Computed values

Formula, Symmetry, Case, Functional, Remark, Result
La5Ge2Te, Fmmm, "neutral Ge vacancy, 32-atom cell, from the pure elements", PET-OMat-S (machine-learned potential), -, formation energy 2.44 eV
ordered Hf0.5Ti0.5Zr4In, "C2/m, #12", -, TM, doubtful: it includes the strain energy of another functional's geometry, energy of mixing from HfZr4In and TiZr4In in the Cmmm structure 2.007 meV/atom